| formula | space group | method | result |
|---|---|---|---|
| rhombohedral Al3FeZrY | R3m, rhombohedral | PBEsol | C13 58.70 GPa; C33 193.1 GPa; C44 64.09 GPa; maximum local spin moment 1.917 μ_B; VRH Poisson's ratio 0.240; v_L (polycrystal) 6.119 km/s |
| tetragonal AlZn2AgSe4 | I-42m, tetragonal | PBEsol | C13 54.19 GPa; C33 82.12 GPa; C44 32.02 GPa; VRH Poisson's ratio 0.336; v_L (polycrystal) 4.276 km/s; transverse sound velocity v_t of the polycrystalline aggregate 2.127 km/s |
| trigonal HgCd2Mg3Te6 | P3m1, trigonal | PBEsol | C13 26.56 GPa; C33 63.02 GPa; C44 10.34 GPa; VRH Poisson's ratio 0.357; v_L (polycrystal) 3.268 km/s; transverse sound velocity v_t of the polycrystalline aggregate 1.542 km/s |
| MgCuP | P63mc | LDA | C13 56.42 GPa; C33 136.3 GPa; C44 53.04 GPa; VRH Poisson's ratio 0.306; v_L (polycrystal) 5.985 km/s; transverse sound velocity v_t of the polycrystalline aggregate 3.164 km/s |
| Ca3Se2Te | P-3m1 | N12 | C13 29.38 GPa; C33 77.97 GPa; C44 35.72 GPa; VRH Poisson's ratio 0.229; v_L (polycrystal) 4.552 km/s; transverse sound velocity v_t of the polycrystalline aggregate 2.699 km/s |
| TiRhAl2 | P4/mmm | PBEsol | C13 123.2 GPa; C33 180.5 GPa; C44 120.6 GPa; VRH Poisson's ratio 0.270; v_L (polycrystal) 6.649 km/s; transverse sound velocity v_t of the polycrystalline aggregate 3.731 km/s |
| rhombohedral Ag3K3P2 | R-3m, rhombohedral | PBEsol | C13 20.18 GPa; C33 55.94 GPa; C44 12.81 GPa; VRH Poisson's ratio 0.313; v_L (polycrystal) 3.340 km/s; transverse sound velocity v_t of the polycrystalline aggregate 1.742 km/s |
| rhombohedral HfSc2ZnO6 | R-3, rhombohedral | PBEsol | C13 56.65 GPa; C33 153.2 GPa; C44 24.41 GPa; VRH Poisson's ratio 0.312; v_L (polycrystal) 5.914 km/s; transverse sound velocity v_t of the polycrystalline aggregate 3.089 km/s |
| tetragonal RbCs3Te2 | P-4m2, tetragonal | PBEsol | C13 8.13 GPa; C33 18.55 GPa; C44 4.03 GPa; VRH Poisson's ratio 0.329; v_L (polycrystal) 2.175 km/s; transverse sound velocity v_t of the polycrystalline aggregate 1.098 km/s |
| rhombohedral ZnTaTiC | R3m, rhombohedral | PBEsol | C13 102.1 GPa; C33 240.9 GPa; C44 74.15 GPa; orientationally averaged unscreened plasma frequency 4.034 eV; in-plane Drude plasma frequency 4.170 eV; c-axis Drude plasma frequency 3.747 eV |
| CaSrF2 | R-3m | HSE06 | C13 26.19 GPa; C33 68.10 GPa; C44 21.10 GPa; VRH Poisson's ratio 0.335; v_L (polycrystal) 4.473 km/s; transverse sound velocity v_t of the polycrystalline aggregate 2.227 km/s |
| tetragonal MgBa2S2Cl2 | I4/mmm, tetragonal | PBEsol | C13 24.53 GPa; C33 75.65 GPa; C44 10.80 GPa; VRH Poisson's ratio 0.304; v_L (polycrystal) 4.201 km/s; transverse sound velocity v_t of the polycrystalline aggregate 2.231 km/s |
| tetragonal GaRhEu | P4/nmm, tetragonal | r²SCAN | C13 30.81 GPa; C33 72.25 GPa; C44 20.95 GPa; maximum local spin moment 6.883 μ_B; VRH Poisson's ratio 0.267; v_L (polycrystal) 3.387 km/s |
| tetragonal MnTa3 | P4/mmm, tetragonal | PBEsol | C13 166.1 GPa; C33 337.9 GPa; C44 55.79 GPa; VRH Poisson's ratio 0.370; v_L (polycrystal) 4.431 km/s; transverse sound velocity v_t of the polycrystalline aggregate 2.015 km/s |
| hexagonal Zr3Lu | P-6m2, hexagonal | PBEsol | C13 53.81 GPa; C33 154.7 GPa; C44 35.19 GPa; orientationally averaged unscreened plasma frequency 3.174 eV; in-plane Drude plasma frequency 3.433 eV; direction-averaged resistivity scaling figure of merit (ρ_0λ) 17.44 10⁻¹⁶ Ω m² |
| tetragonal Cu2IrTa | I4/mmm, tetragonal | PBEsol | C13 186.5 GPa; C33 272.5 GPa; C44 135.2 GPa; orientationally averaged unscreened plasma frequency 5.430 eV; in-plane Drude plasma frequency 6.173 eV; c-axis Drude plasma frequency 3.500 eV |